monoclinic AgRhF4 (C2/c, No. 15)
functional: DFT (r2SCAN)
electrons per atom (filled shells, Ag 4d): 9.9
band centre from the valence band top (filled shells, Ag 4d): -1.34 eV
electrons per atom (filled shells, Rh 4d): 7.1
band centre from the valence band top (filled shells, Rh 4d): -2.26 eV
electrons per atom (filled shells, F 2p): 5.6
band centre from the valence band top (filled shells, F 2p): -4.95 eV

rhombohedral Sr2Zn15Ga2 (R-3m, No. 166)
functional: DFT (r2SCAN)
electrons per atom (filled shells, Zn 3d): 10
band centre from the Fermi level (filled shells, Zn 3d): -7.74 eV
electrons per atom (filled shells, Ga 4s): 1.5
band centre from the Fermi level (filled shells, Ga 4s): -6.45 eV
electrons per atom (filled shells, Ga 4p): 3.3
band centre from the Fermi level (filled shells, Ga 4p): -3.63 eV

orthorhombic BiInSe3 (Pnma, No. 62)
functional: r2SCAN+rVV10
electrons per atom (filled shells, Bi 6s): 1.9
band centre from the valence band top (filled shells, Bi 6s): -10.16 eV
electrons per atom (filled shells, Bi 6p): 2.3
electrons per atom (filled shells, In 5s): 1.0
band centre from the valence band top (filled shells, In 5s): -5.53 eV
electrons per atom (filled shells, In 5p): 1.6

BaSr2 (I4/mmm)
functional: DFT (r2SCAN)
electrons per atom (filled shells, Ba 5p): 6.0
band centre from the Fermi level (filled shells, Ba 5p): -14.77 eV

Sr4Ru2O9 (P321)
functional: DFT (r2SCAN)
electrons per atom (filled shells, Ru 4d): 5.6
band centre from the valence band top (filled shells, Ru 4d): -4.21 eV
electrons per atom (filled shells, O 2p): 5.0
band centre from the valence band top (filled shells, O 2p): -2.80 eV

Sr3DyRhO6 (R-3c)
functional: DFT (r2SCAN)
electrons per atom (filled shells, Dy 5d): 1.3
band centre from the valence band top (filled shells, Dy 5d): -3.43 eV
electrons per atom (filled shells, Rh 4d): 7.3
band centre from the valence band top (filled shells, Rh 4d): -2.39 eV
electrons per atom (filled shells, O 2p): 5.1
band centre from the valence band top (filled shells, O 2p): -2.93 eV

monoclinic Pa2N3H (C2/m, No. 12)
functional: DFT (r2SCAN)
electrons per atom (filled shells, Pa 6d): 2.0
band centre from the valence band top (filled shells, Pa 6d): -3.28 eV
electrons per atom (filled shells, Pa 5f): 1.5
band centre from the valence band top (filled shells, Pa 5f): -1.63 eV
electrons per atom (filled shells, N 2p): 3.7
band centre from the valence band top (filled shells, N 2p): -2.22 eV

tetragonal LuAg2 (I4/mmm, No. 139)
functional: DFT (r2SCAN)
electrons per atom (filled shells, Lu 5d): 2.3
band centre from the Fermi level (filled shells, Lu 5d): -2.43 eV
electrons per atom (filled shells, Lu 4f): 14
band centre from the Fermi level (filled shells, Lu 4f): -5.30 eV
electrons per atom (filled shells, Ag 4d): 9.7
band centre from the Fermi level (filled shells, Ag 4d): -5.27 eV

tetragonal MgZr2Zn (P4mm, No. 99)
functional: DFT (r2SCAN)
electrons per atom (filled shells, Zr 4d): 3.3
band centre from the Fermi level (filled shells, Zr 4d): -1.49 eV
electrons per atom (filled shells, Zn 3d): 10
band centre from the Fermi level (filled shells, Zn 3d): -7.48 eV

cubic Ru2ZnGe (Fm-3m, No. 225)
functional: DFT (r2SCAN)
electrons per atom (filled shells, Ge 4p): 2.8
band centre from the Fermi level (filled shells, Ge 4p): -4.41 eV

Ni5GeB (P4/mmm)
functional: DFT (r2SCAN)
electrons per atom (filled shells, Ni 3d): 8.8
band centre from the Fermi level (filled shells, Ni 3d): -1.95 eV
electrons per atom (filled shells, Ge 4s): 1.5
band centre from the Fermi level (filled shells, Ge 4s): -9.93 eV
electrons per atom (filled shells, Ge 4p): 3.1
band centre from the Fermi level (filled shells, Ge 4p): -4.82 eV

rhombohedral CeInTe2 (R-3m, No. 166)
functional: r2SCAN+rVV10
electrons per atom (filled shells, Ce 5d): 1.8
electrons per atom (filled shells, Ce 4f): 1.2
band centre from the valence band top (filled shells, Ce 4f): -0.55 eV
electrons per atom (filled shells, In 5s): 1.9
band centre from the valence band top (filled shells, In 5s): -3.74 eV
electrons per atom (filled shells, In 5p): 1.1

rhombohedral Sr3N2 (R-3, No. 148)
functional: DFT (r2SCAN)
electrons per atom (filled shells, N 2p): 4.8
band centre from the Fermi level (filled shells, N 2p): -0.75 eV

monoclinic Zr3TiN (C2/m, No. 12)
functional: DFT (r2SCAN)
electrons per atom (filled shells, Zr 4d): 3.0
band centre from the Fermi level (filled shells, Zr 4d): -1.41 eV
electrons per atom (filled shells, Ti 3d): 2.7
band centre from the Fermi level (filled shells, Ti 3d): -1.51 eV
electrons per atom (filled shells, N 2p): 4.1
band centre from the Fermi level (filled shells, N 2p): -5.08 eV

C18H24N2O4Pd (P-1)
functional: r2SCAN+rVV10
electrons per atom (filled shells, N 2p): 3.6
band centre from the valence band top (filled shells, N 2p): -5.49 eV
electrons per atom (filled shells, H 1s): 0.7
band centre from the valence band top (filled shells, H 1s): -5.47 eV
electrons per atom (filled shells, Pd 4d): 8.7
band centre from the valence band top (filled shells, Pd 4d): -1.44 eV

monoclinic YZn11Ga (C2/m, No. 12)
functional: DFT (r2SCAN)
electrons per atom (filled shells, Ga 4p): 3.5
band centre from the Fermi level (filled shells, Ga 4p): -4.25 eV

Na2CrNpO6 (P21/c)
functional: r2SCAN+U
electrons per atom (filled shells, O 2p): 4.7
band centre from the valence band top (filled shells, O 2p): -3.15 eV

tetragonal Ba2Au3Zn4Sn (P-4m2, No. 115)
functional: DFT (r2SCAN)
electrons per atom (filled shells, Sn 5s): 1.8
band centre from the Fermi level (filled shells, Sn 5s): -7.24 eV
electrons per atom (filled shells, Sn 5p): 3.7
band centre from the Fermi level (filled shells, Sn 5p): -2.60 eV

orthorhombic SmPdGa (Pnma, No. 62)
functional: DFT (r2SCAN)
electrons per atom (filled shells, Ga 4p): 2.2
band centre from the Fermi level (filled shells, Ga 4p): -2.38 eV

monoclinic C7H6O3S (P21/c, No. 14)
functional: r2SCAN+rVV10
electrons per atom (filled shells, S 3p): 3.7
band centre from the valence band top (filled shells, S 3p): -3.63 eV

cubic Mg13In16 (I-43m, No. 217)
functional: DFT (r2SCAN)
electrons per atom (filled shells, In 5s): 1.4
band centre from the Fermi level (filled shells, In 5s): -5.29 eV
electrons per atom (filled shells, In 5p): 2.5
band centre from the Fermi level (filled shells, In 5p): -3.24 eV

tetragonal MnRh4Zn2Sn (P4/mmm, No. 123)
functional: DFT (r2SCAN)
electrons per atom (filled shells, Mn 3d): 5.5
band centre from the Fermi level (filled shells, Mn 3d): -2.78 eV
electrons per atom (filled shells, Rh 4d): 8.6
band centre from the Fermi level (filled shells, Rh 4d): -2.41 eV
electrons per atom (filled shells, Zn 3d): 10
band centre from the Fermi level (filled shells, Zn 3d): -7.07 eV

tetragonal SrNi4B4 (P42/n, No. 86)
functional: DFT (r2SCAN)
electrons per atom (filled shells, Ni 3d): 8.7
band centre from the Fermi level (filled shells, Ni 3d): -2.67 eV
electrons per atom (filled shells, B 2p): 2.7
band centre from the Fermi level (filled shells, B 2p): -4.17 eV

RbMnInI4 (P21/m)
functional: r2SCAN+U+rVV10
electrons per atom (filled shells, In 5p): 0.9
electrons per atom (filled shells, I 5p): 5.5
band centre from the valence band top (filled shells, I 5p): -1.62 eV